First-principles data

r²SCAN+rVV10 predicts that P2/c ZnWO4(010)/P-3m1 La2O3(0001) has a work of separation of 0.755 J/m², a minimum distance across the interface d_min of 1.97 angstrom and an interface dipole Δ of 0.779 eV.

r²SCAN+rVV10 predicts that P-3m1 AgScSe2(0001)/R-3m RbTbS2(0001) has a work of separation of 1.16 J/m², a minimum distance across the interface d_min of 2.40 angstrom and an interface dipole Δ of 3.63 eV.

r²SCAN+rVV10 gives P-6m2 InSe(0001)/Fm-3m ThO2(111) a work of separation of 0.441 J/m², a minimum distance across the interface d_min of 3.42 angstrom and an interface dipole Δ of -0.285 eV.

r²SCAN+rVV10 gives P42/nmc HfO2(100) on F-43m CdS(110) a work of separation of 0.740 J/m², a minimum distance across the interface d_min of 2.20 angstrom and an interface dipole Δ of -1.11 eV.

r²SCAN+rVV10 predicts that I4/mcm CuAl2(211) on Fm-3m LaP(100) (remark: this method failed a lab check: work of separation) has a work of separation of 1.51 J/m².

r²SCAN+rVV10 predicts that Pm-3m CsCl(110)/Pbcn MgTe2O5(110) has a work of separation of 0.338 J/m², a minimum distance across the interface d_min of 2.58 angstrom and an interface dipole Δ of -1.67 eV.

r²SCAN+rVV10 predicts that Fm-3m Cu(100)/Cmcm NiB(010) has a work of separation of 3.05 J/m², a minimum distance across the interface d_min of 2.15 angstrom and a work function of Cu minus that of NiB of -0.637 eV.

r²SCAN+rVV10 gives Fm-3m Al(110)/P6_3/mmc InGaO3(11-20) (remark: this method failed a lab check: work of separation) a work of separation of 2.09 J/m².

r²SCAN+rVV10 predicts that Pa-3 RuTe2(111)/P6_3/mmc MoSe2(0001) has a work of separation of 0.399 J/m², a minimum distance across the interface d_min of 3.45 angstrom and an interface dipole Δ of 0.0383 eV.

r²SCAN+rVV10 gives Fm-3m Cu(100)/Pm-3m CsHgF3(100) (remark: this method failed a lab check: work of separation) a work of separation of 1.91 J/m².

r²SCAN+rVV10 predicts that Fm-3m Al(110)/P2/c YTaO4(001), fit 4 (remark: this method failed a lab check: work of separation) has a work of separation of 1.10 J/m².

r²SCAN+rVV10 predicts that the ThO2(111) (fluorite type)–Mo(110) interface (remark: this method failed a lab check: a work of adhesion's change between two substrates) has a work of separation of 1.55 J/m², an interfacial work of adhesion (bounded above by 2γ of the metal) of 1.55 J/m² and a Young's contact angle of 123 °.

r²SCAN+rVV10 gives Cmcm FeAl6(001) on Fm-3m Cu(110), fit 3 a work of separation of 3.24 J/m², a minimum distance across the interface d_min of 2.32 angstrom and a work function of FeAl6 minus that of Cu of -0.0919 eV.

r²SCAN+rVV10 gives P6_3/mmc Re(0001)/P2_1/c MoO2(010) a work of separation of 3.17 J/m², a minimum distance across the interface d_min of 2.08 angstrom and a work function of Re minus that of MoO2 of -1.13 eV.

r²SCAN+rVV10 predicts that Im-3m Li(100)/Fd-3m YNi2(100) has a work of separation of 1.79 J/m², a minimum distance across the interface d_min of 2.58 angstrom and a work function of Li minus that of YNi2 of -1.01 eV.

r²SCAN+rVV10 predicts that Fd-3m TiW(100) [bcc (100)]/Pnnm PtO2(110) (remark: this method failed a lab check: work of separation) has a work of separation of 6.14 J/m².

r²SCAN+rVV10 predicts that P4mm BaTiO3(210)/I-42d AgGaTe2(110) has a work of separation of 0.800 J/m² and a minimum distance across the interface d_min of 1.85 angstrom.

r²SCAN+rVV10 gives Fm-3m Ir(111)/Pm-3m TiIr3(111) a work of separation of 6.14 J/m², a minimum distance across the interface d_min of 2.66 angstrom and a work function of Ir minus that of TiIr3 of 0.516 eV.

r²SCAN+rVV10 predicts that P63/mmc MoSe2(0001) on Pn-3m Cu2O(111) has a work of separation of 0.651 J/m², a minimum distance across the interface d_min of 2.42 angstrom and an interface dipole Δ of -0.240 eV.

r²SCAN+rVV10 gives Im-3m Na(100)/I4/mcm Zr2Ni(101) a work of separation of 1.08 J/m², a minimum distance across the interface d_min of 2.72 angstrom and a work function of Na minus that of Zr2Ni of -0.918 eV.

r²SCAN+rVV10 gives Fm-3m K2PdCl6(111) on P63mc BeO(10-10) a work of separation of 0.338 J/m², a minimum distance across the interface d_min of 2.45 angstrom and an interface dipole Δ of -0.353 eV.

r²SCAN+rVV10 gives Pnma IrSi(010)/P-3m1 Ta2C(01-11), fit 2 a work of separation of 3.85 J/m², a minimum distance across the interface d_min of 2.06 angstrom and a work function of IrSi minus that of Ta2C of 0.457 eV.

r²SCAN+rVV10 gives Pm-3m ScF3(110) on P42/mnm SnO2(110), fit 2 a work of separation of 1.60 J/m², a minimum distance across the interface d_min of 2.01 angstrom and an interface dipole Δ of -0.228 eV.

r²SCAN+rVV10 predicts that P4/nmm CaHCl(001)/Fd-3m Si(110), fit 3 has a work of separation of 0.234 J/m², a minimum distance across the interface d_min of 3.47 angstrom and an interface dipole Δ of 0.0895 eV.